DFT results

| Compound | System | Functional | Remark | Result |
|---|---|---|---|---|
| CH3CH(C)CH3(a) → CH3C(C)CH3(a) + H(a) on CoAl(110)-Al/Co | - | harmonic transition-state theory on r2SCAN+rVV10//rev-vdW-DF2 | the same calculation in rev-vdW-DF2 missed its lab check on barriers; the slab's lower magnetic state isn't used | log10(k_f/s⁻¹) at 200 °C 8.5; log10(k_f/s⁻¹) at 300 °C 9.3; log10(k_f/s⁻¹) at 400 °C 9.9; log10 k_b (s⁻¹ per site, unit coverages) at 300 °C 4.8 |
| COOH* → CO2* + H* on the Al-terminated Al3Ta(110) surface | - | harmonic transition-state theory on r2SCAN+rVV10//rev-vdW-DF2 | the same calculation in rev-vdW-DF2 missed its lab check on barriers; further bonds break past the saddle | log10(k_f/s⁻¹) at 200 °C 4.4; log10(k_f/s⁻¹) at 300 °C 5.8; log10(k_f/s⁻¹) at 400 °C 6.8; log10 k_b (s⁻¹ per site, unit coverages) at 300 °C 4.3 |
| *CF2 → *CF + *F on Ru(0001) predosed with carbon to 3.9 atoms nm⁻² | surface cell area 1.02 nm² | harmonic transition-state theory on RPBE//rev-vdW-DF2 | the search may have missed a lower arrangement of the layer | log10(k_f/s⁻¹) at 200 °C 9.9; log10(k_f/s⁻¹) at 300 °C 10.4; log10(k_f/s⁻¹) at 400 °C 10.7; log10 k_b (s⁻¹ per site, unit coverages) at 300 °C 5.1 |
| the reaction MoH2Cp2* → MoH2(cyclo[CCHCHCHCH])(Cp)* + H* on Mo(321) | - | harmonic transition-state theory on rev-vdW-DF2 | this method missed its lab check on barriers; it probably has a faster way to split | log10(k_f/s⁻¹) at 200 °C 9.5; log10(k_f/s⁻¹) at 300 °C 9.9; log10(k_f/s⁻¹) at 400 °C 10.2; log10 k_b (s⁻¹ per site, unit coverages) at 300 °C -3.7; log10 of the reactive sticking probability at 300 °C 0.0 |